Calculated properties

BEEF-vdW predicts that ordered Mg$_{0.5}$Cd$_{0.5}$SnP$_2$ (I$\bar{4}$) has a hole mass (harmonic mean over directions) of 0.211 m_e. BEEF-vdW predicts that full-Heusler TiFe$_2$Ge (remark: without LO-TO splitting) has a top optical phonon of 290 cm-1. PBEsol gives orthorhombic NiGe (Pnma) (+2% uniaxial strain along [001]) a lowest optical phonon at the zone centre (negative if imaginary) of 104.5 cm⁻¹. PBEsol+D3(BJ) gives Cs2SrF4 (I4/mmm) a lowest optical phonon at the zone centre (negative if imaginary) of -43.63 cm⁻¹. HSE06+D3(BJ) gives Sc$_5$N$_4$ (R$\bar{3}$m) a volume of 12.4 Å³/atom. r²SCAN+D3(BJ) predicts that LuAlNb$_2$O$_8$ (Cm) (remark: doubtful: it includes the strain energy of another functional's geometry) has an energy of mixing from AlNbO4 and LuNbO4 in the C2/m structure of 70.62 meV/atom. PBEsol predicts that ordered Ga$_{0.5}$Al$_{0.5}$N (R$\bar{3}$m) (uniaxial strain ∥ [11$\bar{2}$0]: +2.4%) (remark: without LO-TO splitting) has a top optical phonon of 673 cm-1. MACE-MPA-0 (machine-learned potential) gives Cs$_2$SrZnI$_2$Br$_4$ (I4/mmm) (remark: without LO-TO splitting) a top optical phonon of 158 cm-1.